First-principles data

Formula & Symmetry & Case & Functional & Remark & Result \\
\hline
AuAl2 & Fm-3m & dissolved La, rich limits set by the pure elements or spontaneous vacancies, ignoring other compounds & RPBE on r²SCAN geometries & the same calculation in r2SCAN missed its lab check; this route is in doubt & equilibrium E_a for Al-vacancy-assisted diffusion from the ground-state site, Au-rich 0.45 eV; equilibrium activation energy for diffusion by the Al vacancy mechanism, relative to its most stable site (Al-rich limit) 1.08 eV \\
niobium trialuminide & I4/mmm, no. 139 & In impurity, rich limits from the elemental reference phases or the onset of spontaneous vacancy formation, neglecting secondary compound phases & optB86b-vdW on r²SCAN geometries & the same calculation in r2SCAN missed its lab check & equilibrium E_a for Al-vacancy-assisted diffusion from the ground-state site, Nb-rich 2.30 eV; equilibrium activation energy for diffusion by the Al vacancy mechanism, relative to its most stable site (Al-rich limit) 2.86 eV \\